Calculated properties

According to the mean of r2SCAN and BEEF-vdW, chemisorbed oxygen on Cu(111) with +3% lattice strain has an O chemisorption energy at 1/4 ML of -1.69 eV, a differential O adsorption energy from 1/4 to 1/2 ML of -0.477 eV, an incremental adsorption energy of O from 1/2 to 1 ML coverage of 1.13 eV, a change in work function at a coverage of 1/4 monolayer of 1 eV, a vertical vibrational frequency of oxygen at a coverage of 1/4 monolayer of 427 cm⁻¹ and an energy to exchange the top two layers with adsorbed oxygen of 0.00 eV/atom.